a-InGaZnO₄ (low density, 5.24 g/cc), O atom (bonded to 1 In and 2 Ga at 1.81 to 2.64 Å), no defects, quench #4 / LAK on r2SCAN geometries (remark: such values missed their lab check; a learned potential made the glass) / quadrupole coupling C_Q of ¹⁷O 4.06 MHz